First-principles data

transition-state theory on ωB97M-V//r2SCAN+rVV10 predicts that (diisopropylamino)silane adsorbed on amorphous SiO₂ with 4.1 OH/nm² (1.45 nm² cell, gas at 10 Pa) (remark: not checked against measurements; one patch of a glass that a learned potential made; the reference surface relaxed to a lower form; the slab has a lower form) has a log10 of the equilibrium fractional coverage by the intact molecule, ignoring reactions (250 °C) of -5.4.